{"compound": "Al8AsP3Sb4", "space_group": "C2", "method": "GGA-PBEsol", "volume [Å³/atom]": 24.8}
{"compound": "CsCrTe2", "space_group": "R-3m, #166", "method": "SevenNet-0 (machine-learned potential)", "lowest optical phonon at the zone centre (negative if imaginary) [cm⁻¹]": 37.79}
{"compound": "PdZn8", "space_group": "I4/mmm", "system": "(110) surface, 11.5 Å film", "method": "BEEF-vdW", "remark": "doubtful: it includes the strain energy of another functional's geometry", "surface energy [J/m2]": 0.91}
{"compound": "HfZr2N(010)", "space_group": "Immm, #71", "system": "6.6 Å film", "method": "DFT-LDA", "density of states within about 0.2 eV of the Fermi level [states/eV per atom]": 0.711}
{"compound": "Si2CGe(010)", "space_group": "Cm, #8", "system": "10.0 Å film", "method": "r2SCAN meta-GGA", "mean distance to the nearest neighbour [Å]": 1.905, "distance between the film's outermost nuclei [Å]": 8.809, "shortest distance between two atoms [Å]": 1.778}
{"compound": "Sn3As2S6", "space_group": "P-3, #147", "method": "HSE06 hybrid DFT", "energy of formation [eV/atom]": -0.24}
{"compound": "ErFe2Si2", "space_group": "I4/mmm", "system": "(100) surface, 7.8 Å film", "method": "PBEsol+DMFT", "largest lasting moment of a d shell in the paramagnet [μB]": 1.392, "largest instantaneous moment of a d shell [μB]": 2.056, "mass enhancement of the quasiparticles": 2.607}
{"compound": "Ta2W", "space_group": "P-3m1, #164", "method": "GGA-PBEsol", "volume [Å³/atom]": 16.9}